Simulation summary

Formula; Symmetry; Case; Functional; Remark; Result
antifluorite magnesium methanide (110); -; 15.3 Å thick layer; DFT-PBEsol; -; theoretical smallest direct gap 0.644 eV
tetragonal SrMg2PtGa (100); I4mm, tetragonal; 8.7 Å thick layer; rev-vdW-DF2; doubtful: it includes the strain energy of another functional's geometry; specific surface energy 0.96 J m⁻²
Ta2AlC MAX phase; P6_3/mmc, hexagonal; tantalum-site cobalt (Co_Ta), 1/16 substitution; hybrid DFT (HSE06); -; near-Fermi-level density of states (DOS, window half-width ≈ 0.4 eV) 0.309 states/eV per atom
cubic ScHfRhZn; F-43m, cubic; -; r2SCAN+SOC; -; near-Fermi-level density of states (DOS, window half-width ≈ 0.4 eV) 0.600 states/eV per atom
triclinic GaAl2As2Sb; P1, triclinic; neutral aluminum vacancy defect (Vac_Al) (site 3 of 4), 48-atom cell, μi = μi(pure element); DFT-PBEsol; doubtful; formation energy E_f 2.76 eV
orthorhombic Ag3PSe4 (100); Pmn2_1, orthorhombic; 11.8 Å thick layer; rVV10; -; EA 4.48 eV
Ca3Cu6As3Sb2P; P31m; -; SCAN; doubtful: it includes the strain energy of another functional's geometry; enthalpy of formation -0.44 eV atom⁻¹
MgScGaS4; Imma; -; LC-ωPBE; -; "theoretical maximum bandgap in the neighbourhood of the Fermi energy 6.197 eV; theoretical energy separation between the highest filled and lowest empty states 6.197 eV"
hexagonal MnCo3 (11-20); P-6m2, hexagonal; 6.1 Å thick layer; hybrid DFT (HSE06); doubtful: the cells may differ in a second way, such as a distortion that only some of them made, so their differences needn't come from the stated change; magnetization M 2.41 μB per atom
rhombohedral SrZn3Sb3; R-3, rhombohedral; neutral zinc on the antimony site (Zn_Sb), 28-atom cell, μi = μi(pure element); optB88-vdW; doubtful: it includes the strain energy of another functional's geometry; formation energy E_f 0.92 eV
tetragonal zinc orthosilicate (100); I-42m, tetragonal; 9.4 Å thick layer; hybrid DFT (HSE06); -; EA 4.70 eV
monoclinic Pt3Au2Cu4; C2/m, monoclinic; neutral platinum vacancy defect (Vac_Pt) (next to 3 Au, 6 Cu and 3 Pt), calculated in a cell of 36 atoms; DFT-PBEsol; -; near-Fermi-level density of states (DOS, window half-width ≈ 0.4 eV) 0.484 states/eV per atom
monoclinic CsAsH; C2/m, monoclinic; arsenic-site silicon (Si_As), 1/12 substitution; DFT (r2SCAN); -; "unit-cell parameter a 12.21 Å; unit-cell parameter b 5.676 Å; length of lattice vector c 5.157 Å; avg. dopant–NN distance 1.556 Å; atomic volume change ΔΩ/Ω0 0.506 %"
brownmillerite-type C2A; -; calcium-site palladium (Pd_Ca), Pd doping level: 6.25%; DFT-PBEsol; -; "net spin magnetisation per cell 2 μ_B; maximum local spin moment 1.194 μ_B"
tetragonal CaIn6Sn; P4/mmm, tetragonal; indium-site magnesium (Mg_In) (site 1 of 2), 1/24 substitution; N12; doubtful; near-Fermi-level density of states (DOS, window half-width ≈ 0.4 eV) 0.431 states/eV per atom
β′-molybdic anhydride; -; molybdenum-site nickel (Ni_Mo) (site 1 of 2), 1/8 substitution; DFT (r2SCAN); -; "average distance from the impurity site to the 6 nearest atoms 1.854 Å; atomic volume change ΔΩ/Ω0 -3.388 %"